Simulation summary

* Rb4Cl3F (Pm-3m): r2SCAN meta-GGA (remark: doubtful: it includes the strain energy of another functional's geometry) energy relative to the composition-weighted average of RbCl and RbF in their Fm3̄m forms 67.66 meV atom⁻¹